Computed values

With PBEsol+DMFT, we obtain for CrMn2Ga (Fm-3m) (+2.4% biaxial strain in the (001) plane) a max. long-lived d moment (PM state) of 4.103 μ_B and a highest instantaneous on-site magnetic moment of the d electrons of 4.239 μ_B.
With PBEsol+DMFT, we obtain for GaNiO3 (#194) (-0.5% biaxial strain parallel to (11-20)) a max. long-lived d moment (PM state) of 0.872 μ_B, a highest instantaneous on-site magnetic moment of the d electrons of 1.455 μ_B and a quasiparticle mass enhancement of 2.611.
Calculations on Ti2AlC (R-3m) with PBEsol+DMFT yield a max. long-lived d moment (PM state) of 0.077 μ_B, a highest instantaneous on-site magnetic moment of the d electrons of 1.550 μ_B and a quasiparticle mass enhancement of 1.101.
Calculations on AgCuNiTa (#119) with PBEsol+DMFT yield a max. long-lived d moment (PM state) of 0.139 μ_B, a highest instantaneous on-site magnetic moment of the d electrons of 1.033 μ_B and a quasiparticle mass enhancement of 1.147.
With PBEsol+DMFT, we obtain for BaCu3O5Sr (#38) a max. long-lived d moment (PM state) of 0.381 μ_B, a highest instantaneous on-site magnetic moment of the d electrons of 0.913 μ_B and a quasiparticle mass enhancement of 3.197.
With PBEsol+DMFT, we obtain for TiTaNb2Ge2 (P4mm) a max. long-lived d moment (PM state) of 0.106 μ_B, a highest instantaneous on-site magnetic moment of the d electrons of 1.707 μ_B and a quasiparticle mass enhancement of 1.106.
With PBEsol+DMFT, we obtain for CoZn3 (I4/mmm) (on the lattice of CoPt3) a max. long-lived d moment (PM state) of 0.585 μ_B, a highest instantaneous on-site magnetic moment of the d electrons of 1.413 μ_B and a quasiparticle mass enhancement of 1.797.
Calculations on η-Mn3N2 (-0.8% uniaxial deformation along [001]) with PBEsol+DMFT yield a max. long-lived d moment (PM state) of 4.181 μ_B and a highest instantaneous on-site magnetic moment of the d electrons of 4.289 μ_B.
With PBEsol+DMFT, we obtain for Hf3Mo2Pd (#123) (lattice parameters set to Nb3Mo2Pd values) a max. long-lived d moment (PM state) of 0.160 μ_B, a highest instantaneous on-site magnetic moment of the d electrons of 1.737 μ_B and a quasiparticle mass enhancement of 1.098.
Calculations on B2NbW (#38) with PBEsol+DMFT yield a max. long-lived d moment (PM state) of 0.084 μ_B, a highest instantaneous on-site magnetic moment of the d electrons of 1.677 μ_B and a quasiparticle mass enhancement of 1.032.
Calculations on Mn2S6Ta (#12) with PBEsol+DMFT yield a max. long-lived d moment (PM state) of 2.685 μ_B and a highest instantaneous on-site magnetic moment of the d electrons of 3.012 μ_B.
Calculations on PdSe6Br2 (P-1) with PBEsol+DMFT yield a max. long-lived d moment (PM state) of 0.020 μ_B and a highest instantaneous on-site magnetic moment of the d electrons of 0.817 μ_B.